Simulation summary

At the DFT-HSE06 level, molybdenum on the gallium site (Mo(Ga)) in zinc-blende GaAs [No. 216] (defect charge of -1) (remark: from a small supercell, whose images affect the defect strongly) shows a diagonal element of the isotropic on-site force-constant matrix of Mo of 17.7 eV/Å².